Computed values

## La2YScO6 (space group P21/c), (010) surface, 5.9 Å film
SevenNet-0 (machine-learned potential) results
surface energy per unit area: 0.92 J/m2